Simulation summary

Sr2CuCrO3S (space group P4/nmm, no. 129), substitutional Ni on the Cu site, Ni doping level: 25%
functional: LDA
remark: doubtful: the moment doesn't fit the electron count, so bands are partly filled on this k-mesh
total spin moment per cell: 11.85 Bohr magnetons
highest spin magnetic moment among all atomic sites: 2.150 Bohr magnetons

Cs3CoH6 (space group Fm-3m), neutral H vacancy, 30-atom cell
functional: vdW-DF2
total spin moment per cell: 1 Bohr magnetons
highest spin magnetic moment among all atomic sites: 0.741 Bohr magnetons

RhBiS2 (space group R-3m, no. 166), substitutional Mn on the Rh site, Mn doping level: 25%
functional: r2SCAN
remark: doubtful
total spin moment per cell: 3.669 Bohr magnetons

hexagonal Rb2GeF6 (space group P63mc, no. 186), neutral F vacancy (5-fold site), 36 atoms/cell
functional: PBEsol
total spin moment per cell: 1 Bohr magnetons
highest spin magnetic moment among all atomic sites: 0.165 Bohr magnetons

CdZnSi2As4 (space group I-4), Au substituting for Zn, 1 in 8
functional: r2SCAN+D3(BJ)
remark: doubtful: the moment doesn't fit the electron count, so bands are partly filled on this k-mesh
total spin moment per cell: 0.750 Bohr magnetons
highest spin magnetic moment among all atomic sites: 0.112 Bohr magnetons

SiS2 (space group P21/c), Bi substituting for S (site 2 of 2), 1 in 24
functional: r2SCAN+D3(BJ)
total spin moment per cell: 1 Bohr magnetons
highest spin magnetic moment among all atomic sites: 0.321 Bohr magnetons

hexagonal LaBr3 (space group P63/m), O substituting for Br, 8.33% O
functional: r2SCAN
total spin moment per cell: 1 Bohr magnetons
highest spin magnetic moment among all atomic sites: 0.506 Bohr magnetons

ZnGeO3 (space group Pnma), Cu substituting for Zn, 1 in 8
functional: Hartree-Fock
total spin moment per cell: 1 Bohr magnetons
highest spin magnetic moment among all atomic sites: 0.941 Bohr magnetons